Computed values

Within DFT-r2SCAN, a neutral O-site vacancy (VO) in InAlB2O6 in R-3, #148 (O-rich) is found to have an E_form of 6.25 eV. MoCoSr2O6 in C2/m, #12 was studied in r²SCAN+U, where its highest magnetic moment on any atom equals 2.61 μB, its saturation magnetization equals 0.00 T and its energy gain of the FM state over the most stable alternative spin configuration equals -12 meV per magnetic atom. Within r²SCAN+rVV10, Al4B6O15 in R3, #146 is found to have a mean atomic volume of 9.7 Å³/atom. Within r²SCAN+rVV10, Sc6CsSb2Te7 in P-31m, #162 is found to have a density ρ of 4.56 g/cm³, an energy above the lowest-energy combination of other phases of 76 meV per atom, a cohesive energy of 4.38 eV per atom and an electronic DOS g(EF) of 0.26 per eV per atom.